* CdS (I-4m2), neutral Li interstitial, under -0.5% of biaxial strain in the (001) plane, 32-atom cell: DFT-PBE maximum atomic displacement in the host lattice 0.127 angstrom
* MgO (Fm-3m), neutral O interstitial, 54-atom cell: DFT-PBEsol maximum atomic displacement in the host lattice 0.698 angstrom
* cubic Al (Fm-3m), neutral Al self-interstitial (Al_i), periodic cell with 36 atoms: DFT-PBEsol maximum atomic displacement in the host lattice 1.153 angstrom
* hexagonal AsBr2RbSn2 (P-6m2), neutral Sn self-interstitial (Sn_i), periodic cell with 24 atoms: DFT-PBEsol maximum atomic displacement in the host lattice 1.942 angstrom
* trigonal ordered MgS0.25Te0.75 (P3m1), neutral H interstitial (H_i), periodic cell with 32 atoms: DFT-PBE maximum atomic displacement in the host lattice 0.265 angstrom
* hexagonal C2SiTa (P63mc), neutral C self-interstitial (C_i), periodic cell with 32 atoms: DFT-PBE maximum atomic displacement in the host lattice 0.421 angstrom
* fcc Au, neutral C interstitial (C_i), periodic cell with 27 atoms: DFT-PBE maximum atomic displacement in the host lattice 0.096 angstrom
* Al3InN4 (Pm-3m), neutral O interstitial, 32-atom cell: DFT (LDA) maximum atomic displacement in the host lattice 0.678 angstrom
* monoclinic ordered W0.75Mo0.25Si2 (P2/m), neutral C interstitial (C_i), periodic cell with 24 atoms: DFT-PBEsol maximum atomic displacement in the host lattice 0.258 angstrom
* monoclinic O3SSr (P21/m), neutral Li interstitial (Li_i), periodic cell with 30 atoms: DFT-PBEsol maximum atomic displacement in the host lattice 0.254 angstrom
* tetragonal LaNb2O8Sc (I-4), neutral O self-interstitial (O_i), periodic cell with 24 atoms: DFT-PBE maximum atomic displacement in the host lattice 0.289 angstrom
* tetragonal B2Mo3 (P4/mbm), neutral H interstitial (H_i), periodic cell with 30 atoms: DFT-r2SCAN maximum atomic displacement in the host lattice 0.079 angstrom
* trigonal Al3AsInN3 (P3m1), neutral As-on-N antisite (As_N) (next to 1 Al), (0001) biaxial strain ε = +3% (indexed on the ordered crystal's axes), 32 atoms per cell: DFT-PBEsol maximum atomic displacement in the host lattice 0.794 angstrom
* tetragonal AlCoFe2 (P4/mmm), neutral N interstitial (N_i), periodic cell with 32 atoms: DFT-PBE maximum atomic displacement in the host lattice 0.099 angstrom
* monoclinic ordered Si0.5Ge2.5N4 (Pm), neutral Ge self-interstitial (Ge_i), periodic cell with 28 atoms: DFT-PBEsol maximum atomic displacement in the host lattice 0.458 angstrom
* hexagonal ordered W0.5Mo0.5Te2 (P-6m2), neutral Cu interstitial (Cu_i), periodic cell with 24 atoms: rev-vdW-DF2 maximum atomic displacement in the host lattice 0.263 angstrom
* rhombohedral GeS4Sb2 (R3m), neutral H interstitial (H_i), periodic cell with 28 atoms: rev-vdW-DF2 maximum atomic displacement in the host lattice 0.283 angstrom
* tetragonal BaP2Ru2 (I4/mmm), neutral B interstitial (B_i), periodic cell with 25 atoms: DFT-PBEsol maximum atomic displacement in the host lattice 0.120 angstrom
* tetragonal ordered RbBr0.5I0.5 (P4/mmm), neutral H interstitial (H_i), periodic cell with 32 atoms: DFT-PBEsol maximum atomic displacement in the host lattice 0.082 angstrom
* triclinic AlAs6In6P (P1), neutral P self-interstitial (P_i), periodic cell with 28 atoms: DFT-r2SCAN maximum atomic displacement in the host lattice 0.936 angstrom
* trigonal Al6NP5 (P31m), neutral Al vacancy (V_Al) (site 1 of 3), periodic cell with 36 atoms: DFT-r2SCAN maximum atomic displacement in the host lattice 0.367 angstrom
* hexagonal ClHPb (P63/mmc), neutral F interstitial (F_i), periodic cell with 24 atoms: DFT-PBEsol maximum atomic displacement in the host lattice 1.544 angstrom
* hexagonal CHf (P63/mmc), neutral Cu interstitial (Cu_i), periodic cell with 32 atoms: DFT-PBE maximum atomic displacement in the host lattice 0.083 angstrom
* tetragonal ordered MgS0.5Se0.5 (P-4m2), neutral S self-interstitial (S_i), periodic cell with 32 atoms: DFT-PBE maximum atomic displacement in the host lattice 1.075 angstrom
* trigonal La3O6Y (P3m1), neutral Cu interstitial (Cu_i), periodic cell with 30 atoms: DFT-PBE maximum atomic displacement in the host lattice 0.895 angstrom
* monoclinic I2Te2Th (C2/m), neutral Te vacancy (V_Te) (site 2 of 2), periodic cell with 30 atoms: r²SCAN+D3(BJ) maximum atomic displacement in the host lattice 1.303 angstrom
* hexagonal MoN (P63/mmc), neutral O interstitial (O_i), periodic cell with 32 atoms: DFT-PBE maximum atomic displacement in the host lattice 0.514 angstrom
* monoclinic AlGa4InN6 (Cm), neutral O interstitial (O_i), periodic cell with 36 atoms: DFT-PBEsol maximum atomic displacement in the host lattice 0.694 angstrom
* monoclinic Al2GaIn2P5 (Cm), neutral Al self-interstitial (Al_i), periodic cell with 30 atoms: DFT-r2SCAN maximum atomic displacement in the host lattice 2.275 angstrom
* antifluorite Mg2Si, neutral Si self-interstitial (Si_i), periodic cell with 24 atoms: DFT-PBEsol maximum atomic displacement in the host lattice 0.075 angstrom
* orthorhombic AlP (Imm2), neutral O interstitial (O_i), biaxially strained by -1% in the (110) plane, cell of 32 atoms: DFT-PBEsol maximum atomic displacement in the host lattice 0.455 angstrom
* tetragonal Cl12FeRb4Sb (P4/mmm), neutral Sb self-interstitial (Sb_i), periodic cell with 36 atoms: DFT-PBE maximum atomic displacement in the host lattice 0.767 angstrom